DFT results

Calculations on the reaction O-[C6H11]* + MoO2Cl2 → O-MoOCl2(O[C6H11])* at a full inhibitor layer of 3-hexyne (bound by hexyne + H* → C6H11*; 2.5 per nm²), less one molecule per cell, on amorphous HfO2 film surface with an areal OH density of 6.7/nm² (10 Pa gas pressure, 1.19 nm² cell) with transition-state theory on optB88-vdW//r2SCAN+rVV10 (remark: not checked against measurements; from a constrained structure, not a true saddle; one patch of a glass that a learned potential made; the product can fall back, so it assumes a further step that takes 1 s; with estimated vibrations) yield a log10 of the net rate per site in s⁻¹ at 250 °C, ignoring competing reactions of -7.3, a log10 of the net rate per site in s⁻¹ at 400 °C, ignoring competing reactions of -8.5 and a log10 of the net rate per site in s⁻¹ at 550 °C, ignoring competing reactions of -9.5.
Calculations on the reaction MoO2Cl2 → MoOCl2* + O* at a full inhibitor layer of aniline (bound by aniline → C6H6N* + ½ H2; 2.7 per nm²) on pristine W(110) (10 Pa gas pressure, 1.48 nm² cell) with transition-state theory on rev-vdW-DF2//r2SCAN+rVV10 (remark: not checked against measurements; a higher saddle may lie on the way; from a constrained structure, not a true saddle; other bonds change too; the product can fall back, so it assumes a further step that takes 1 s; with estimated vibrations) yield a log10 of the net rate per site in s⁻¹ at 250 °C, ignoring competing reactions of 2.2, a log10 of the net rate per site in s⁻¹ at 400 °C, ignoring competing reactions of 1.7 and a log10 of the net rate per site in s⁻¹ at 550 °C, ignoring competing reactions of 1.2.
Calculations on the reaction [C6H6N]H* + Ru(EtCp)2 → [C6H6N]Ru(EtCp)* + EtCpH (Ru(EtCp)2 = bis(ethylcyclopentadienyl)ruthenium) at a full inhibitor layer of aniline (bound by aniline → aniline*; 0.9 per nm²) on amorphous Al2O3 with 7.2 F per nm² (1.11 nm² cell, gas at 10 Pa) with transition-state theory on ωB97M-V//r2SCAN+rVV10 (remark: not checked against measurements; an unconfirmed saddle; one patch of a glass that a learned potential made; the separated products may be too high; the slab has a lower form; with estimated vibrations) yield a log10 of the net rate per site in s⁻¹ at 150 °C, ignoring competing reactions of -17.7, a log10 of the net rate per site in s⁻¹ at 250 °C, ignoring competing reactions of -14.4 and a log10 of the net rate per site in s⁻¹ at 350 °C, ignoring competing reactions of -12.2.
With transition-state theory on rev-vdW-DF2//r2SCAN+rVV10, we obtain for the reaction [C6H13S]* + MoCl5 → Cl* + [C6H13S]MoCl4* at a full inhibitor layer of hexanethiol (bound by HexSH → C6H13S* + ½ H2; 5.9 per nm²), less one molecule per cell, on pristine Mo(110) (10 Pa gas pressure, 1.54 nm² cell) (remark: not checked against measurements; from a constrained structure, not a true saddle; the adsorbed precursor is ionized, so this holds only at about one per cell; the reference layer relaxed to a lower form; the separated products may be too high; the top may be a constrained point on the way into the layer; with estimated vibrations) a log10 of the net rate per site in s⁻¹ at 250 °C, ignoring competing reactions of 0.1, a log10 of the net rate per site in s⁻¹ at 400 °C, ignoring competing reactions of 0.0 and a log10 of the net rate per site in s⁻¹ at 550 °C, ignoring competing reactions of -0.1.
Calculations on the reaction Ru(EtCp)2 → C14H17Ru* + H* (by C-H scission, on the surface's metal atoms; Ru(EtCp)2 = bis(ethylcyclopentadienyl)ruthenium) at a full inhibitor layer of octylphosphonic acid (bound by OctPO3H2 → PC8H18O3* + ½ H2; 5.0 per nm²) on TiN (100), bare (10 Pa gas pressure, 1.78 nm² cell) with transition-state theory on rev-vdW-DF2//r2SCAN+rVV10 (remark: not checked against measurements; from a constrained structure, not a true saddle; its electronic state is in doubt; the final products' energy is unknown; with estimated vibrations) yield a log10 of the net rate per site in s⁻¹ at 150 °C, ignoring competing reactions of -37.7, a log10 of the net rate per site in s⁻¹ at 250 °C, ignoring competing reactions of -30.7 and a log10 of the net rate per site in s⁻¹ at 350 °C, ignoring competing reactions of -25.9.
Calculations on the reaction Ta(NMe2)5 → C10H29N5Ta* + H* (by C-H scission; Ta(NMe2)5 = pentakis(dimethylamido)tantalum) at a full inhibitor layer of aniline (bound by aniline → C6H6N* + ½ H2; 5.4 per nm²), less one molecule per cell, on pristine Cu(111) (10 Pa gas pressure, 1.48 nm² cell) with transition-state theory on rev-vdW-DF2//r2SCAN+rVV10 (remark: not checked against measurements; from a constrained structure, not a true saddle; the final products' energy is unknown; with estimated vibrations) yield a log10 of the net rate per site in s⁻¹ at 150 °C, ignoring competing reactions of -39.3, a log10 of the net rate per site in s⁻¹ at 250 °C, ignoring competing reactions of -32.1 and a log10 of the net rate per site in s⁻¹ at 350 °C, ignoring competing reactions of -27.2.
With transition-state theory on optB88-vdW//r2SCAN+rVV10, we obtain for the reaction Mo(MeCp)(CO)2(NO) → Mo(CO)2(NO)* + MeCp* (Mo(MeCp)(CO)2(NO) = dicarbonyl(methylcyclopentadienyl)(nitrosyl)molybdenum) on amorphous MoO3 with an OH density of 4.1 nm⁻², as a model of native Mo oxide (10 Pa gas pressure, 1.46 nm² cell) (remark: r2SCAN+rVV10 missed its lab check on sticking probabilities; a lower path may exist; a structure isn't fully relaxed; one patch of a glass that a learned potential made; other bonds change too; the saddle may be that of another motion; with estimated vibrations) a log10 of the net rate per site in s⁻¹ at 150 °C, ignoring competing reactions of -15.5, a log10 of the net rate per site in s⁻¹ at 250 °C, ignoring competing reactions of -12.9, a log10 of the net rate per site in s⁻¹ at 350 °C, ignoring competing reactions of -11.2 and a log10 of the net rate per site in s⁻¹ at 450 °C, ignoring competing reactions of -10.1.
Calculations on the reaction Mo(PhEt)(PhEt·H)* + H2 → MoH(PhEt)* + PhEt·H2 on amorphous SiO2 (4.1 OH per nm²) after chemisorption of Mo(PhEt)2 as O-Mo(PhEt)(PhEt·H)* at O-H* sites, with no ligand released (10 Pa gas pressure, 1.45 nm² cell) with transition-state theory on optB88-vdW//r2SCAN+rVV10 (remark: not checked against measurements; a lower path may exist; one patch of a glass that a learned potential made; the precursor's own reaction is doubtful; the slab has a lower form) yield a log10 of the net rate per site in s⁻¹ at 150 °C, ignoring competing reactions of -14.2.
With transition-state theory on r2SCAN+rVV10, we obtain for the reaction Cu(hfac)2 → C10HCuF12O4* + H* (by C-H scission; Cu(hfac)2 = bis(hexafluoroacetylacetonato)copper) on pristine Ru(0001) (10 Pa gas pressure, 1.57 nm² cell) (remark: this method missed its lab check on sticking probabilities; assumes that the H is carried off; crowded by its periodic images; the adsorbed molecule has a nearly broken bond) a log10 of the net rate per site in s⁻¹ at 150 °C, ignoring competing reactions of -3.6, a log10 of the net rate per site in s⁻¹ at 250 °C, ignoring competing reactions of -0.3, a log10 of the net rate per site in s⁻¹ at 350 °C, ignoring competing reactions of 1.9 and a log10 of the net rate per site in s⁻¹ at 450 °C, ignoring competing reactions of 3.4.
Calculations on the reaction MoO2(acac)* + H2 → MoHO(OH)(acac)* on amorphous Si3N4 with 4.3 NH2 and 4.3 NH per nm², carrying the product of N-H* + MoO2(acac)2 → N-MoO2(acac)* + Hacac (10 Pa gas pressure, 2.33 nm² cell) with transition-state theory on r2SCAN+rVV10 (remark: not checked against measurements; its edge-sharing tetrahedra may be unusually reactive; one patch of a glass that a learned potential made; the precursor's own reaction is doubtful; the product can fall back, so it assumes a further step that takes 1 s; the reference surface relaxed to a lower form; the slab has a lower form; with estimated vibrations) yield a log10 of the net rate per site in s⁻¹ at 150 °C, ignoring competing reactions of -17.9, a log10 of the net rate per site in s⁻¹ at 250 °C, ignoring competing reactions of -16.7, a log10 of the net rate per site in s⁻¹ at 350 °C, ignoring competing reactions of -15.8 and a log10 of the net rate per site in s⁻¹ at 450 °C, ignoring competing reactions of -15.2.